Relaxed structures from a DFT study of interstitial C at the Si core of the 90° Shockley partial in SiC (F-43m)

They can include metastable forms and reference structures, such as a clean host or a free molecule. Learned potentials proposed many of the starting structures, and made any amorphous part.

The defect in the dipole's cell (C289Si288, charge -2), relaxed in r2SCAN:
577
Lattice="15.0888 -15.1411 0.0158 16.9147 15.1411 -0.0209 0 0 12.3218" pbc="T T T"
C 15.712 -12.93 0.015
Si 17.468 -12.294 0.023
C 12.055 -10.412 0.015
C 17.399 -10.405 0.017
Si 13.839 -9.776 0.015
Si 19.157 -9.761 0.021
C 8.44 -7.887 0.018
C 13.822 -7.882 0.011
C 19.139 -7.882 0.015
Si 15.607 -7.254 0.01
Si 20.907 -7.262 0.014
Si 10.237 -7.23 0.012
C 15.642 -5.365 0.006
C 20.926 -5.386 0.013
C 10.26 -5.324 0.006
Si 22.697 -4.79 0.025
Si 6.592 -4.703 0.013
Si 12.075 -4.699 0.01
Si 17.429 -4.738 0.005
C 22.751 -2.902 0.025
C 27.842 -2.916 0.008
C 12.173 -2.808 0.015
Si 2.86 -2.205 0.009
Si 14.018 -2.189 0.006
C 2.601 -0.317 0.029
C 14.31 -0.309 -0.002
Si 0.808 0.317 0.004
Si 6.036 0.339 0.021
C 16.288 2.211 -0.004
C 27.27 2.159 0.008
Si 18.083 2.839 -0.007
Si 29.046 2.833 -0.002
Si 12.845 2.909 -0.005
C 18.157 4.73 0
C 23.551 4.678 0.029
C 12.879 4.777 0.004
Si 25.353 5.333 0.005
Si 9.347 5.387 -0.009
Si 14.635 5.381 0.002
Si 19.95 5.35 0.005
C 9.339 7.245 -0.001
C 19.963 7.246 0.002
C 14.637 7.259 0.006
Si 11.103 7.851 0.021
Si 16.398 7.886 0
Si 21.752 7.881 0.008
C 11.079 9.716 0.048
C 16.356 9.773 -0.004
C 21.719 9.778 -0.004
Si 12.824 10.355 0.006
Si 18.119 10.404 -0.007
C 18.016 12.293 -0.017
Si 14.467 12.907 -0.016
Si 10.969 0.517 0.061
Si 23.546 2.755 0.065
Si 24.521 -2.325 0.171
C 25.056 -0.5 0.606
Si 8.896 0.533 0.995
C 26.59 -0.493 1.317
C 18.291 -5.375 1.547
C 7.525 -5.328 1.547
C 12.96 -5.349 1.549
Si 20.065 -4.758 1.55
Si 14.765 -4.726 1.546
Si 9.327 -4.644 1.522
C 20.148 -2.873 1.54
C 3.789 -2.84 1.549
C 14.878 -2.837 1.543
C 9.327 -2.723 1.488
Si 16.693 -2.205 1.536
Si 11.273 -2.109 1.542
C 22.174 -0.384 1.489
C 16.957 -0.32 1.517
Si 18.769 0.307 1.494
Si 30.177 0.312 1.515
C 3.276 2.213 1.542
C 13.661 2.233 1.541
C 18.968 2.195 1.526
C 8.484 2.319 1.451
Si 20.797 2.8 1.533
Si 5.019 2.859 1.542
Si 15.432 2.85 1.54
Si 10.227 2.954 1.527
C 15.502 4.74 1.542
C 20.846 4.702 1.543
C 26.244 4.667 1.541
C 10.23 4.807 1.537
Si 6.712 5.376 1.532
Si 11.997 5.386 1.546
Si 17.276 5.364 1.541
C 17.286 7.255 1.541
Si 13.748 7.874 1.548
Si 19.064 7.881 1.541
C 13.711 9.752 1.549
C 19.024 9.774 1.535
Si 15.459 10.395 1.537
Si 20.804 10.41 1.538
C 15.366 12.281 1.525
Si 17.106 12.927 1.525
C 16.889 14.819 1.524
C 13.055 -12.935 1.55
Si 14.821 -12.298 1.556
C 14.741 -10.408 1.554
C 20.045 -10.398 1.551
Si 11.131 -9.796 1.557
Si 16.512 -9.777 1.555
C 11.126 -7.88 1.555
C 16.491 -7.889 1.551
C 21.778 -7.897 1.551
Si 18.263 -7.26 1.552
Si 23.546 -7.299 1.555
Si 7.537 -7.238 1.559
Si 12.926 -7.246 1.551
C 23.539 -5.448 1.561
Si 25.288 -4.84 1.626
Si 21.922 -2.275 1.554
Si 26.962 -2.33 1.556
Si 5.577 -2.196 1.563
C 5.291 -0.303 1.586
C 11.751 -0.258 1.569
Si 3.48 0.319 1.56
Si 13.5 0.338 1.551
Si 26.271 2.73 1.554
Si 22.652 5.323 1.568
C 22.659 7.237 1.55
C 11.99 7.25 1.557
C 25.261 -2.995 1.716
C 24.386 2.106 1.657
Si 23.92 0.231 1.869
C 9.193 -0.2 2.62
C 29.277 -0.336 3.013
Si 21.342 0.266 3.019
Si 27.403 0.266 2.965
C 15.724 -12.931 3.093
Si 17.482 -12.3 3.098
C 12.051 -10.419 3.093
C 17.402 -10.412 3.093
Si 13.836 -9.78 3.091
Si 19.163 -9.781 3.092
C 8.438 -7.886 3.099
C 13.822 -7.886 3.089
C 19.135 -7.902 3.089
Si 15.607 -7.256 3.089
Si 20.898 -7.285 3.088
Si 10.227 -7.212 3.09
C 15.643 -5.367 3.085
C 20.903 -5.423 3.088
C 10.239 -5.284 3.079
Si 22.667 -4.85 3.094
Si 6.605 -4.684 3.085
Si 12.064 -4.685 3.082
Si 17.428 -4.738 3.084
C 22.675 -3.022 3.09
C 17.534 -2.851 3.078
C 27.845 -2.902 3.103
C 6.547 -2.804 3.075
C 12.15 -2.797 3.078
Si 2.864 -2.212 3.091
Si 14.011 -2.179 3.079
Si 19.322 -2.226 3.077
Si 8.438 -2.012 3.081
C 2.634 -0.32 3.094
C 14.334 -0.304 3.082
C 19.552 -0.338 3.055
Si 0.835 0.317 3.077
Si 16.118 0.32 3.071
Si 6.145 0.371 3.125
Si 10.862 0.413 3.096
C 5.89 2.247 3.077
C 16.297 2.211 3.075
C 21.662 2.153 3.096
C 27.246 2.165 3.067
C 11.045 2.301 3.078
Si 18.089 2.836 3.072
Si 29.036 2.822 3.064
Si 7.632 2.864 3.05
Si 12.806 2.876 3.083
C 18.16 4.728 3.078
C 23.547 4.678 3.13
C 7.599 4.754 3.059
C 12.863 4.757 3.085
Si 19.952 5.347 3.083
Si 25.352 5.332 3.089
Si 9.348 5.392 3.079
Si 14.625 5.37 3.082
C 19.964 7.245 3.081
C 9.337 7.252 3.084
C 14.632 7.252 3.086
Si 11.106 7.846 3.104
Si 16.395 7.882 3.082
Si 21.754 7.883 3.087
C 11.088 9.701 3.131
C 16.355 9.77 3.078
C 21.725 9.781 3.077
Si 12.824 10.358 3.096
Si 18.119 10.402 3.075
C 18.018 12.29 3.066
Si 14.463 12.916 3.057
Si 23.534 2.757 3.186
Si 24.355 -2.35 3.268
C 7.867 -0.245 3.403
C 23.846 -0.515 3.732
C 22.307 -0.505 4.405
C 26.734 -0.38 4.549
C 13.042 -12.938 4.624
Si 14.817 -12.302 4.629
C 14.738 -10.411 4.631
C 20.049 -10.396 4.63
Si 11.149 -9.772 4.632
Si 16.51 -9.78 4.631
C 11.136 -7.865 4.626
C 16.489 -7.892 4.628
C 21.781 -7.893 4.626
Si 18.261 -7.264 4.626
Si 23.548 -7.29 4.642
Si 7.541 -7.227 4.639
Si 12.931 -7.238 4.625
C 18.286 -5.382 4.625
C 23.542 -5.431 4.647
C 7.536 -5.306 4.632
C 12.963 -5.346 4.618
Si 20.059 -4.773 4.625
Si 14.766 -4.724 4.621
Si 9.343 -4.611 4.625
C 20.135 -2.897 4.62
C 3.798 -2.841 4.63
C 14.878 -2.837 4.616
C 9.366 -2.662 4.639
Si 21.904 -2.332 4.612
Si 26.957 -2.272 4.633
Si 5.585 -2.181 4.614
Si 16.691 -2.204 4.617
Si 11.297 -2.116 4.626
C 11.698 -0.275 4.635
C 16.948 -0.32 4.616
Si 3.486 0.32 4.631
Si 13.474 0.329 4.62
Si 18.744 0.311 4.601
Si 30.156 0.31 4.571
C 3.281 2.215 4.621
C 13.655 2.223 4.617
C 18.955 2.201 4.616
C 8.459 2.353 4.639
Si 15.427 2.843 4.615
Si 20.777 2.816 4.621
Si 26.341 2.81 4.639
Si 5.025 2.861 4.619
Si 10.21 2.938 4.619
C 15.499 4.736 4.621
C 20.841 4.715 4.628
C 26.28 4.713 4.624
C 10.225 4.801 4.617
Si 6.717 5.377 4.602
Si 11.991 5.379 4.628
Si 17.275 5.361 4.619
C 11.991 7.246 4.641
C 17.287 7.253 4.621
C 22.66 7.251 4.632
Si 13.748 7.87 4.628
Si 19.065 7.88 4.621
C 13.714 9.745 4.629
C 19.027 9.773 4.616
Si 15.459 10.396 4.617
Si 20.807 10.411 4.614
C 15.366 12.286 4.604
Si 17.108 12.929 4.603
C 16.888 14.821 4.584
Si 25.298 -4.828 4.686
C 25.276 -2.975 4.741
C 5.273 -0.295 4.652
C 24.56 2.141 4.742
Si 22.648 5.339 4.651
Si 8.65 0.492 4.875
Si 24.989 0.259 4.954
Si 21.515 0.256 6.048
C 12.185 -2.817 6.149
C 19.64 -0.342 6.1
C 29.36 -0.339 6.126
Si 16.097 0.32 6.149
Si 27.568 0.265 6.082
C 21.695 2.155 6.138
C 18.025 12.296 6.148
Si 14.469 12.908 6.144
C 15.718 -12.93 6.169
Si 17.475 -12.295 6.171
C 12.055 -10.411 6.173
C 17.402 -10.405 6.169
Si 13.839 -9.775 6.172
Si 19.161 -9.761 6.163
C 8.441 -7.88 6.18
C 13.822 -7.881 6.168
C 19.141 -7.882 6.164
Si 15.607 -7.254 6.168
Si 20.909 -7.263 6.165
Si 10.235 -7.222 6.165
C 15.641 -5.364 6.164
C 20.926 -5.386 6.168
C 10.259 -5.308 6.151
Si 22.697 -4.79 6.185
Si 6.599 -4.69 6.171
Si 12.079 -4.699 6.157
Si 17.428 -4.738 6.163
C 22.751 -2.902 6.185
C 27.843 -2.915 6.169
C 6.518 -2.805 6.172
C 17.537 -2.849 6.158
Si 2.875 -2.203 6.171
Si 14.02 -2.187 6.156
Si 19.333 -2.225 6.151
Si 8.31 -2.108 6.171
C 2.637 -0.312 6.174
C 14.315 -0.311 6.154
Si 0.827 0.318 6.154
Si 6.058 0.356 6.224
Si 10.797 0.491 6.15
C 16.287 2.21 6.157
C 27.271 2.159 6.167
C 5.88 2.251 6.174
C 11.069 2.348 6.151
Si 18.082 2.839 6.155
Si 23.546 2.756 6.227
Si 29.048 2.833 6.156
Si 12.818 2.885 6.155
Si 7.59 2.953 6.155
C 18.157 4.731 6.162
C 23.551 4.681 6.191
C 7.579 4.807 6.157
C 12.869 4.762 6.166
Si 25.353 5.337 6.168
Si 9.349 5.393 6.16
Si 14.628 5.373 6.163
Si 19.951 5.352 6.166
C 9.34 7.25 6.166
C 19.965 7.25 6.164
C 14.635 7.255 6.167
Si 11.104 7.853 6.184
Si 16.398 7.885 6.162
Si 21.755 7.887 6.168
C 11.08 9.718 6.21
C 16.358 9.773 6.158
C 21.726 9.786 6.16
Si 12.825 10.356 6.168
Si 18.123 10.406 6.155
Si 24.52 -2.324 6.332
C 7.773 -0.282 6.33
C 25.056 -0.5 6.766
C 26.59 -0.492 7.477
C 9.408 -2.737 7.648
Si 8.79 0.552 7.565
C 13.056 -12.934 7.708
Si 14.822 -12.296 7.711
C 14.742 -10.406 7.711
C 20.032 -10.368 7.703
Si 11.133 -9.796 7.714
Si 16.513 -9.776 7.71
C 11.127 -7.879 7.709
C 16.492 -7.888 7.708
C 21.773 -7.875 7.71
Si 18.265 -7.259 7.707
Si 23.545 -7.292 7.717
Si 7.544 -7.225 7.723
Si 12.928 -7.246 7.709
C 18.291 -5.375 7.705
C 23.539 -5.442 7.723
C 7.546 -5.297 7.712
C 12.961 -5.348 7.706
Si 20.065 -4.758 7.708
Si 9.364 -4.651 7.683
Si 14.767 -4.726 7.705
C 20.148 -2.872 7.7
C 3.812 -2.821 7.72
C 14.878 -2.837 7.702
Si 21.922 -2.275 7.715
Si 26.963 -2.328 7.716
Si 16.692 -2.207 7.696
Si 5.597 -2.137 7.729
Si 11.335 -2.141 7.677
C 22.174 -0.384 7.65
C 11.714 -0.299 7.678
C 16.949 -0.321 7.681
Si 3.463 0.335 7.733
Si 13.469 0.321 7.684
Si 18.765 0.307 7.657
Si 30.179 0.313 7.669
C 3.257 2.225 7.702
C 13.649 2.217 7.696
C 18.968 2.196 7.687
C 8.438 2.375 7.698
Si 26.272 2.731 7.714
Si 15.424 2.843 7.697
Si 20.798 2.802 7.694
Si 4.986 2.899 7.691
Si 10.204 2.93 7.689
C 15.497 4.734 7.702
C 20.849 4.707 7.704
C 26.246 4.668 7.702
C 10.225 4.796 7.706
Si 22.656 5.33 7.729
Si 6.698 5.408 7.688
Si 11.99 5.377 7.706
Si 17.274 5.364 7.701
C 11.989 7.245 7.719
C 17.289 7.256 7.702
C 22.666 7.251 7.712
Si 13.746 7.871 7.709
Si 19.069 7.888 7.702
C 13.711 9.75 7.711
C 19.035 9.782 7.698
Si 15.459 10.394 7.698
Si 20.817 10.429 7.698
C 15.367 12.281 7.685
Si 17.107 12.929 7.684
C 16.893 14.822 7.673
Si 25.289 -4.838 7.788
C 5.263 -0.259 7.787
C 24.387 2.107 7.818
C 25.261 -2.993 7.877
Si 23.921 0.232 8.03
Si 27.404 0.266 9.124
C 13.822 -7.885 9.25
Si 15.608 -7.256 9.249
C 15.642 -5.367 9.246
C 10.254 -5.304 9.242
Si 12.076 -4.696 9.248
Si 17.429 -4.74 9.245
C 17.533 -2.852 9.24
Si 14.016 -2.186 9.241
Si 19.322 -2.228 9.238
Si 8.607 -2.096 9.219
C 9.135 -0.284 9.189
C 14.299 -0.304 9.243
C 19.552 -0.339 9.216
C 29.279 -0.335 9.17
Si 0.815 0.32 9.236
Si 10.895 0.346 9.231
Si 16.103 0.321 9.232
Si 21.342 0.266 9.18
C 11.027 2.239 9.226
C 16.294 2.211 9.233
C 27.247 2.164 9.226
C 5.818 2.355 9.246
Si 18.089 2.837 9.231
Si 29.037 2.823 9.223
Si 12.796 2.852 9.234
Si 7.568 2.975 9.216
C 12.851 4.737 9.245
C 18.163 4.733 9.238
C 7.574 4.825 9.231
Si 25.354 5.331 9.249
Si 9.344 5.401 9.239
Si 14.619 5.36 9.242
Si 19.958 5.356 9.243
C 14.628 7.244 9.247
C 9.337 7.258 9.247
C 19.976 7.262 9.242
Si 16.394 7.88 9.242
Si 21.771 7.906 9.248
C 16.355 9.768 9.238
C 21.758 9.827 9.239
Si 18.119 10.403 9.235
C 18.015 12.291 9.227
Si 14.462 12.917 9.217
C 15.713 -12.928 9.254
Si 17.467 -12.29 9.26
C 12.053 -10.419 9.252
C 17.396 -10.405 9.255
Si 13.838 -9.779 9.251
Si 19.153 -9.766 9.253
C 8.442 -7.885 9.259
C 19.132 -7.892 9.251
Si 20.894 -7.272 9.25
Si 10.236 -7.224 9.25
C 20.901 -5.415 9.25
Si 22.666 -4.846 9.256
Si 6.65 -4.631 9.255
C 22.675 -3.019 9.251
C 27.845 -2.902 9.263
C 12.162 -2.804 9.251
C 6.637 -2.664 9.254
Si 2.858 -2.201 9.251
C 2.599 -0.311 9.254
C 21.663 2.154 9.257
Si 23.535 2.758 9.347
C 23.548 4.68 9.29
Si 11.106 7.847 9.264
C 11.088 9.702 9.291
Si 12.823 10.358 9.256
Si 24.355 -2.348 9.429
Si 6.009 0.497 9.363
C 23.846 -0.514 9.892
Si 8.091 0.508 10.445
C 22.308 -0.504 10.566
C 26.736 -0.379 10.71
Si 30.15 0.31 10.734
C 8.436 2.325 10.733
C 16.876 14.822 10.747
C 13.039 -12.937 10.787
Si 14.812 -12.301 10.794
C 14.736 -10.41 10.795
C 20.031 -10.368 10.805
Si 11.151 -9.776 10.794
Si 16.509 -9.778 10.796
C 11.138 -7.871 10.79
C 16.489 -7.891 10.792
C 21.774 -7.872 10.793
Si 18.261 -7.263 10.792
Si 23.545 -7.284 10.803
Si 7.543 -7.23 10.8
Si 12.933 -7.241 10.791
C 18.286 -5.382 10.789
C 23.542 -5.427 10.808
C 7.545 -5.304 10.795
C 12.965 -5.346 10.788
Si 20.058 -4.771 10.789
Si 25.298 -4.827 10.846
Si 9.364 -4.656 10.798
Si 14.768 -4.725 10.786
C 20.135 -2.896 10.783
C 3.795 -2.836 10.784
C 14.877 -2.836 10.783
C 9.402 -2.737 10.804
Si 21.904 -2.331 10.774
Si 26.958 -2.272 10.794
Si 16.691 -2.206 10.78
Si 5.568 -2.147 10.789
Si 11.303 -2.144 10.811
C 5.154 -0.285 10.834
C 11.651 -0.268 10.814
C 16.941 -0.321 10.773
Si 3.414 0.327 10.807
Si 13.467 0.337 10.791
Si 18.742 0.31 10.76
C 3.252 2.224 10.791
C 13.656 2.225 10.776
C 18.954 2.202 10.775
Si 15.431 2.845 10.773
Si 20.777 2.816 10.781
Si 26.342 2.809 10.8
Si 4.981 2.9 10.797
Si 10.201 2.903 10.761
C 15.5 4.736 10.781
C 20.842 4.716 10.788
C 26.282 4.71 10.784
C 10.217 4.773 10.772
Si 22.649 5.34 10.811
Si 6.698 5.409 10.774
Si 11.986 5.369 10.787
Si 17.277 5.362 10.779
C 11.986 7.238 10.8
C 17.288 7.254 10.781
C 22.663 7.255 10.792
Si 13.745 7.866 10.788
Si 19.068 7.883 10.782
C 13.712 9.742 10.789
C 19.03 9.776 10.775
Si 15.457 10.394 10.777
Si 20.809 10.419 10.776
C 15.361 12.284 10.763
Si 17.101 12.929 10.763
C 25.276 -2.973 10.901
C 24.561 2.14 10.902
Si 24.99 0.259 11.114
C 7.786 -0.295 12.115
Si 21.515 0.256 12.208
Si 27.568 0.264 12.245
C 6.504 -2.819 12.32
C 17.538 -2.849 12.32
Si 19.334 -2.224 12.313
Si 8.301 -2.142 12.28
C 19.641 -0.341 12.259
C 29.359 -0.339 12.291
Si 16.1 0.321 12.31
C 5.881 2.242 12.315
C 21.694 2.154 12.298
C 11.104 2.372 12.305
Si 7.595 2.939 12.282
C 7.579 4.796 12.299
